Simulation summary

* gaseous BMe2(NC4H8), NC4H8: pyrrolidino: PBE0-D3(BJ) distance from the central B to the ligand C atom 1.581 Å, distance from the central B to the ligand N atom 1.399 Å, IAO atomic charge at the B centre 0.33 e, Bader charge of the central B atom 2.05 e
* gaseous BMe2: PBE0-D3(BJ) distance from the central B to the ligand C atom 1.544 Å, IAO atomic charge at the B centre 0.25 e, Bader charge of the central B atom 1.37 e
* saddle point for the gas-phase B(CH$_3$)$_3$ + SiH$_2$Cl$_2$ → BCl(CH$_3$)$_2$ + SiH$_2$ClCH$_3$ ligand-exchange reaction, singlet path: ωB97X-D3(BJ) d(B–C) of the breaking bond 1.72 Å, order of the breaking boron-carbon bond from Mayer analysis 0.82, d(Si–Cl) of the breaking bond 2.33 Å, order of the breaking silicon-chlorine bond from Mayer analysis 0.59, r(B–Cl) for the bond being formed 2.02 Å, B–Cl Mayer bond order (forming bond) 0.73
* gaseous B(nPr)3: PBE0-D3(BJ) distance from the central B to the ligand C atom 1.575 Å, IAO atomic charge at the B centre 0.36 e, Bader charge of the central B atom 1.98 e
* gaseous BMe2(NH2): PBE0-D3(BJ) distance from the central B to the ligand C atom 1.577 Å, distance from the central B to the ligand N atom 1.399 Å, IAO atomic charge at the B centre 0.37 e, Bader charge of the central B atom 2.08 e
* gaseous BMe2Cl⁺, doublet, cation of: chlorodimethylborane: ωB97X-D3(BJ) B–C interatomic distance (central atom to ligand) 1.638 Å, B–Cl distance 1.665 Å, angle subtended at B by two C atoms 106 degrees, angle between the B–C and B–Cl bonds 127 degrees
* gaseous BMe2Br⁻, doublet, anion of: bromodimethylborane: ωB97X-D3(BJ) (remark: the ion is at best metastable) B–C interatomic distance (central atom to ligand) 1.600 Å, B–Br distance 2.099 Å, angle between the B–Br and B–C bonds 110 degrees, angle subtended at B by two C atoms 119 degrees
* product complex (PC) for the ligand exchange Al(CH$_3$)$_2$Cl(g) + BH$_3$(g) → AlH(CH$_3$)Cl(g) + BH$_2$CH$_3$(g), singlet: ωB97X-D3(BJ) separation of the boron and carbon atoms between which the reaction forms a bond 1.59 Å, Mayer bond order of the B–C bond formed in the reaction 1.20